{"compound": "Y3Ni4P4", "space_group": "Immm, #71", "method": "r²SCAN", "remark": "−1.56 eV on another face", "*NH2 adsorption energy ΔE from r2SCAN [eV]": -1.16}